Simulation summary

HSEsol predicts that a Mg–P defect pair (Mg_Si–P_Si) in quartz (SiO2) (space group P3221, #154) (in its lowest form at each charge) (remark: not checked against measurements) has a V_rel (q = -1, E_F = VBM) of 9.6 Å3, an Ω_rel for q = -1 with E_F at the conduction-band minimum of -7.1 Å3, a linear strain dependence of the formation energy under in-plane biaxial tension on (001), defect charge -1, Fermi level pinned at the valence band edge of -49 meV/%, a rate of change of the formation energy with uniaxial-stress tensile strain along [100], q = -1, Fermi energy at the valence band edge, lowest value over orientations of -51 meV/% and an upper limit over orientations of the formation energy vs. tensile strain slope, uniaxial stress along [100], charge -1, Fermi energy at the valence band edge of 24 meV/%.
DD-r2SCAN predicts that Mg on C's site next to Mg on C's site in C (space group Fd-3m) (in its lowest form at each charge) has a V_rel (q = -2, E_F = VBM) of 17.8 Å3, an Ω_rel for q = -2 with E_F at the conduction-band minimum of 16.0 Å3, a linear strain dependence of the formation energy under in-plane biaxial tension on (001), defect charge -2, Fermi level pinned at the valence band edge of -929 meV/%, a rate of change of the formation energy with uniaxial-stress tensile strain along [110], q = -2, Fermi energy at the valence band edge, lowest value over orientations of -605 meV/% and an upper limit over orientations of the formation energy vs. tensile strain slope, uniaxial stress along [110], charge -2, Fermi energy at the valence band edge of -315 meV/%.
DD-r2SCAN gives a Mg–Zr defect pair (Mg_Al–Zr_Al) in wurtzite AlN (in its lowest form at each charge) (remark: not checked against measurements) a V_rel (q = +1, E_F = VBM) of 13.6 Å3, an Ω_rel for q = +1 with E_F at the conduction-band minimum of 20.7 Å3, a linear strain dependence of the formation energy under in-plane biaxial tension on (001), defect charge +1, Fermi level pinned at the valence band edge of -301 meV/%, a rate of change of the formation energy with uniaxial-stress tensile strain along [100], q = +1, Fermi energy at the valence band edge, lowest value over orientations of -109 meV/% and an upper limit over orientations of the formation energy vs. tensile strain slope, uniaxial stress along [100], charge +1, Fermi energy at the valence band edge of -106 meV/%.
DD-r2SCAN gives an As–S defect pair (As_Ga–S_As) in ZB GaAs (in its lowest form at each charge) a V_rel (q = +1, E_F = VBM) of 5.5 Å3, an Ω_rel for q = +1 with E_F at the conduction-band minimum of 23.8 Å3, a linear strain dependence of the formation energy under in-plane biaxial tension on (001), defect charge +1, Fermi level pinned at the valence band edge of -30 meV/%, a rate of change of the formation energy with uniaxial-stress tensile strain along [110], q = +1, Fermi energy at the valence band edge, lowest value over orientations of -68 meV/% and an upper limit over orientations of the formation energy vs. tensile strain slope, uniaxial stress along [110], charge +1, Fermi energy at the valence band edge of 39 meV/%.
HSE predicts that a Ga interstitial (Ga_i) in zincblende InP (space group F-43m, #216) (in the lowest form on its migration path) (remark: the same calculation in r2SCAN missed its lab check) has a V_rel (q = +1, E_F = VBM) of 21.9 Å3 and an Ω_rel for q = +1 with E_F at the conduction-band minimum of 36.0 Å3.
HSE predicts that P on Si's site next to interstitial C in 4H-SiC (space group P63mc) (in its lowest form at each charge) (remark: the spin is unsure; not checked against measurements) has a V_rel (q = +1, E_F = VBM) of 10.4 Å3, an Ω_rel for q = +1 with E_F at the conduction-band minimum of 10.8 Å3, a linear strain dependence of the formation energy under in-plane biaxial tension on (001), defect charge +1, Fermi level pinned at the valence band edge of -277 meV/%, a rate of change of the formation energy with uniaxial-stress tensile strain along [100], q = +1, Fermi energy at the valence band edge, lowest value over orientations of -153 meV/% and an upper limit over orientations of the formation energy vs. tensile strain slope, uniaxial stress along [100], charge +1, Fermi energy at the valence band edge of -23 meV/%.
r²SCAN predicts that an Ag–H defect pair (Ag_Zn–H_i) in zincblende ZnS (in its lowest form at each charge) (remark: not checked against measurements) has a V_rel (q = +1, E_F = VBM) of 16.8 Å3, an Ω_rel for q = +1 with E_F at the conduction-band minimum of 26.2 Å3, a min. slope of formation energy vs. (001) biaxial tensile strain across orientational variants of the defect, q = +1, E_F = VBM of -92 meV/%, an upper bound over defect orientations of the formation energy change per unit tensile biaxial strain in the (001) plane, charge +1, Fermi level at VBM of -54 meV/%, a rate of change of the formation energy with uniaxial-stress tensile strain along [110], q = +1, Fermi energy at the valence band edge, lowest value over orientations of -62 meV/% and an upper limit over orientations of the formation energy vs. tensile strain slope, uniaxial stress along [110], charge +1, Fermi energy at the valence band edge of -13 meV/%.
GGA-PBEsol gives interstitial Ru in rutile SnO2 (space group P42/mnm) (in the lowest form on its migration path) (remark: a rival form or path lies close; not checked against measurements) a V_rel (q = +2, E_F = VBM) of 12.2 Å3 and an Ω_rel for q = +2 with E_F at the conduction-band minimum of 29.4 Å3.
DD-r2SCAN gives a Ga–W defect pair (Ga_Hf–W_Hf) in HfZrO4 (space group Pc, #7) (an ordered alloy, in its lowest form at each charge) (remark: not checked against measurements) a V_rel (q = +1, E_F = VBM) of -6.2 Å3, an Ω_rel for q = +1 with E_F at the conduction-band minimum of -4.0 Å3, a linear strain dependence of the formation energy under in-plane biaxial tension on (001), defect charge +1, Fermi level pinned at the valence band edge of 80 meV/% and a linear coefficient of E_f(ε) for uniaxial stress in the [100] direction, ε > 0 in tension, charge state +1, ε_F at the VBM of -41 meV/%.
HSE predicts that N on O's site next to Ta on Hf's site in HfO2 (space group Pca21) (in its lowest form at each charge) (remark: not checked against measurements) has a V_rel (q = 0) of -1.7 Å3, a biaxial strain coefficient of the formation energy, (001) plane, tensile strain positive, charge state q = 0 of 39 meV/% and a ∂E_form/∂ε for [100] uniaxial loading with free lateral relaxation, tensile strain positive, charge 0 of 7 meV/%.
r²SCAN gives He migration by the interstitial mechanism in TiSi2 (space group Cmcm) (at the highest saddle for diffusion in three dimensions, He next to 4 Si and 1 Ti) (remark: rough, from a coarse k-mesh) a trace of the relaxation volume tensor of 12.5 Å3.
r²SCAN predicts that a Sc–H defect pair (Sc_Zr–H_i) in monoclinic ZrO2 (space group P21/c, #14) (in its lowest form at each charge) (remark: the pair may not be bound; not checked against measurements) has a V_rel (q = -2, E_F = VBM) of 5.9 Å3, an Ω_rel for q = -2 with E_F at the conduction-band minimum of 5.7 Å3, a linear strain dependence of the formation energy under in-plane biaxial tension on (001), defect charge -2, Fermi level pinned at the valence band edge of -112 meV/% and a linear coefficient of E_f(ε) for uniaxial stress in the [100] direction, ε > 0 in tension, charge state -2, ε_F at the VBM of -131 meV/%.
DD-r2SCAN predicts that Bi on Si's site next to Pt on Si's site in diamond cubic Si (space group Fd-3m) (in its lowest form at each charge) (remark: the spin is unsure) has a V_rel (q = +1, E_F = VBM) of 14.2 Å3, an Ω_rel for q = +1 with E_F at the conduction-band minimum of 11.5 Å3, a linear strain dependence of the formation energy under in-plane biaxial tension on (001), defect charge +1, Fermi level pinned at the valence band edge of -111 meV/%, a rate of change of the formation energy with uniaxial-stress tensile strain along [110], q = +1, Fermi energy at the valence band edge, lowest value over orientations of -113 meV/% and an upper limit over orientations of the formation energy vs. tensile strain slope, uniaxial stress along [110], charge +1, Fermi energy at the valence band edge of 9 meV/%.
HSE predicts that a Hf–Hf defect pair (Hf_La–Hf_La) in hexagonal La2O3 (in its lowest form at each charge) (remark: depends on the cell's size; energies and stresses disagree on it; not checked against measurements) has a V_rel (q = -2, E_F = VBM) of 3.4 Å3 and an Ω_rel for q = -2 with E_F at the conduction-band minimum of 1.8 Å3.
DD-r2SCAN predicts that an In–N defect pair (In_Ge–N_Ge) in diamond-cubic Ge (space group Fd-3m, #227) (in its lowest form at each charge) has a V_rel (q = -1, E_F = VBM) of -11.2 Å3, an Ω_rel for q = -1 with E_F at the conduction-band minimum of -19.0 Å3, a linear strain dependence of the formation energy under in-plane biaxial tension on (001), defect charge -1, Fermi level pinned at the valence band edge of 67 meV/%, a rate of change of the formation energy with uniaxial-stress tensile strain along [110], q = -1, Fermi energy at the valence band edge, lowest value over orientations of 26 meV/% and an upper limit over orientations of the formation energy vs. tensile strain slope, uniaxial stress along [110], charge -1, Fermi energy at the valence band edge of 40 meV/%.
r²SCAN predicts that interstitial I in RhAl (space group Pm-3m) (most stable site, I next to 2 Al and 4 Rh, host Al displaced off the lattice sites) (remark: rough, from a coarse k-mesh) has a trace of the relaxation volume tensor of 43.4 Å3.
r²SCAN gives an As interstitial (As_i) in cubic Sc2O3 (in the lowest form on its migration path) (remark: not checked against measurements) a V_rel (q = -1, E_F = VBM) of 20.3 Å3 and an Ω_rel for q = -1 with E_F at the conduction-band minimum of 19.0 Å3.
r²SCAN gives an I interstitial (I_i) in CoSi (space group P213, #198) (most stable site, I takes a site of Si and pushes that atom out, I next to 6 Co and 7 Si, one Si atom moved from its own site to a site of Co, host Co displaced off the lattice sites) (remark: rough, from a coarse k-mesh) a trace of the relaxation volume tensor of 34.1 Å3.
DD-r2SCAN predicts that Ga on Al's site next to interstitial H in alpha-Al2O3 (space group R-3c) (in its lowest form at each charge) (remark: not checked against measurements) has a V_rel (q = +1, E_F = VBM) of 5.6 Å3, an Ω_rel for q = +1 with E_F at the conduction-band minimum of 13.6 Å3, a linear strain dependence of the formation energy under in-plane biaxial tension on (001), defect charge +1, Fermi level pinned at the valence band edge of -52 meV/%, a rate of change of the formation energy with uniaxial-stress tensile strain along [100], q = +1, Fermi energy at the valence band edge, lowest value over orientations of -52 meV/% and an upper limit over orientations of the formation energy vs. tensile strain slope, uniaxial stress along [100], charge +1, Fermi energy at the valence band edge of 5 meV/%.
r²SCAN predicts that La on Hf's site next to a vacancy of O in HfSiO4 (space group I41/amd) (in its lowest form at each charge) (remark: not checked against measurements) has a V_rel (q = +1, E_F = VBM) of 13.5 Å3, an Ω_rel for q = +1 with E_F at the conduction-band minimum of 17.5 Å3, a linear strain dependence of the formation energy under in-plane biaxial tension on (001), defect charge +1, Fermi level pinned at the valence band edge of -190 meV/%, a rate of change of the formation energy with uniaxial-stress tensile strain along [100], q = +1, Fermi energy at the valence band edge, lowest value over orientations of -97 meV/% and an upper limit over orientations of the formation energy vs. tensile strain slope, uniaxial stress along [100], charge +1, Fermi energy at the valence band edge of -83 meV/%.
GGA-PBEsol predicts that a Ga interstitial (Ga_i) in wurtzite BeO (space group P63mc, #186) (in the lowest form on its migration path) (remark: not checked against measurements) has a V_rel (q = +3, E_F = VBM) of 17.1 Å3 and an Ω_rel for q = +3 with E_F at the conduction-band minimum of 40.2 Å3.
r²SCAN predicts that N at a vacancy of Ni near Ni on Si's site in NiSi (space group Pnma, #62) (remark: another form has nearly the same energy) has a relaxation volume in a 192-site supercell of 0.6 Å3, a d_min(defect–Si) of 1.75 Å and a Bader charge of the N defect atom of -1.99 e.
DD-r2SCAN gives Zn on In's site next to a vacancy of O in bixbyite In2O3 (space group Ia-3) (in its lowest form at each charge) (remark: not checked against measurements) a V_rel (q = +1, E_F = VBM) of -1.8 Å3, an Ω_rel for q = +1 with E_F at the conduction-band minimum of 3.9 Å3, a min. slope of formation energy vs. (001) biaxial tensile strain across orientational variants of the defect, q = +1, E_F = VBM of 15 meV/%, an upper bound over defect orientations of the formation energy change per unit tensile biaxial strain in the (001) plane, charge +1, Fermi level at VBM of 27 meV/%, a rate of change of the formation energy with uniaxial-stress tensile strain along [110], q = +1, Fermi energy at the valence band edge, lowest value over orientations of -27 meV/% and an upper limit over orientations of the formation energy vs. tensile strain slope, uniaxial stress along [110], charge +1, Fermi energy at the valence band edge of 42 meV/%.
HSE predicts that Li on Ga's site next to Ti on Ga's site in β-Ga2O3 (space group C2/m) (in its lowest form at each charge) (remark: not checked against measurements) has a V_rel (q = +1, E_F = VBM) of 4.7 Å3 and an Ω_rel for q = +1 with E_F at the conduction-band minimum of 12.1 Å3.